Simulation summary

According to r2SCAN, the (10-12) surface of LuMg2S3 in P-3m1 has a work function of 2.23 eV.

At the HSE06 with spin-orbit coupling level, RbPbF₃ in R3c shows a linear coefficient of the conduction edge's spin splitting in HSE06 of 1.34 eV Å, an overall share of the conduction edge's spins on one axis in HSE06 of 50 %, an excess of the least direct gap over the band gap with spin-orbit coupling in HSE06 of 0.04 eV, an overall share of the valence edge's spins on one axis in HSE06 of 50 %, a valley splitting of the valence edge in HSE06 of 0.000 meV and a share of Rashba's pattern in the conduction edge's spins in HSE06 of 100 %.

According to r2SCAN, Zr₃AlSi₂N in Fd3̄m has a volume of 15.6 Å³ per atom.

At the r²SCAN+rVV10 level, LiBiSe₂ in Fd3̄m shows an energy of formation of -0.83 eV per atom.